## rhombohedral Y2In2AlN5 in R-3m, #166, sheared by +1.5% between the [0001] and [11-20] axes
HSE06 results
computed band gap: 2.5 eV

## tetragonal Hf4CoAl in I422, #97
HSE06 results
computed band gap: 0.0 eV

## trigonal Sn2ZrS3Se3 in P3m1, #156, pressurized to 2 GPa
r2SCAN+D3(BJ) results
lowest optical phonon at the zone centre (negative if imaginary): 25.93 cm⁻¹

## BiSbO4 in I41/a
vdW-DF2 results
mean electron mass: 0.78 electron masses